According to r2SCAN on HSE06 geometries, a vacancy of Si in alpha-quartz SiO2 in P3221 (charge -1, spin 1/2, about C1 symmetry, nucleus: O with 1 Si at 1.64 Å, with the most spin) (remark: this charge is never the stable one; in a test radical the isotropic part was over 25% off the all-electron value) has a ¹⁷O A_iso of -85.9 MHz and a ¹⁷O anisotropic hfi parameter (A∥ − a)/2 of -121 MHz. At the r2SCAN on HSE06 geometries level, interstitial Ni in monoclinic HfO2 in P21/c (charge +3, spin 1/2, about C1 symmetry, nucleus: O with 1 Ni at 1.83 Å and 3 Hf at 2.18 to 2.22 Å, 1.83 Å from the atom with the most spin, the higher in isotropic coupling's size of 2 such) (remark: in a test radical the isotropic part was over 25% off the all-electron value) shows a ¹⁷O A_iso of -3.43 MHz and a ¹⁷O anisotropic hfi parameter (A∥ − a)/2 of 2.72 MHz. According to PBEsol on HSE06 geometries, oxygen-site nitrogen (NO) in theta-Al2O3 (charge 0, spin 1/2, on the O site with 3 Al at a mean 1.79 Å, about Cs symmetry, nucleus: O with 3 Al at 1.75 to 1.87 Å, 2.85 Å from the atom with the most spin, mean of 2 alike) has a ¹⁷O A_iso of -1.15 MHz, a ¹⁷O anisotropic hfi parameter (A∥ − a)/2 of -2.74 MHz, a ¹⁷O NQCC of 2.69 MHz and a Voronoi atomic spin population ρ of 0.015 electrons. According to PBEsol on HSE06 geometries, Fe on Zr's site in monoclinic ZrO2 in P21/c (charge -1, spin 5/2, about C1 symmetry, nucleus: O with 3 Zr at 2.14 to 2.30 Å and 1 Fe at 2.17 Å, 2.17 Å from the atom with the most spin) has a ¹⁷O A_iso of -8.29 MHz, a ¹⁷O anisotropic hfi parameter (A∥ − a)/2 of -2.15 MHz, a ¹⁷O NQCC of -1.23 MHz and a Voronoi atomic spin population ρ of 0.092 electrons.